Calculated properties

HISS run on LiBaBi (P4/nmm), (1 0 0) facet, film thickness 7.5 Å finished: calculated band gap = 1.27 eV
DFT-LDA run on AlIn4P2Sb3 (Cm) (remark: doubtful: it includes the strain energy of another functional's geometry) finished: formation energy = -0.13 eV/atom
r2SCAN meta-GGA run on FeCoGaSi (F-43m), (1 1 0) facet, film thickness 7.9 Å (remark: doubtful: the cells may be in different spin or electronic states, so their differences needn't come from the stated change) finished: work function = 4.92 eV
DFT (PBEsol) run on Pb4CdS5 (I4/m) finished: volume = 24.5 Å³/atom
HSE12 run on SrMgRh4 (F-43m), Cu(Rh), 6.25% Cu doping (remark: doubtful: the average over energy may be far from the value at the Fermi level itself, and can even change the other way) finished: density of states within about 0.4 eV of the Fermi level = 0.424 states/eV per atom
PET-OMat-S (machine-learned potential) run on InGa2AlAs4 (C2) finished: volume = 25.1 Å³/atom
DFT (PBEsol) run on TaNiGa (P-6m2), (11-20) facet, film thickness 10.3 Å finished: work function = 4.79 eV
r2SCAN meta-GGA run on La2Au4Al3Si (P-4m2), neutral Si-on-Au antisite (site 1 of 3), 30-atom cell, from the pure elements finished: formation energy = 0.56 eV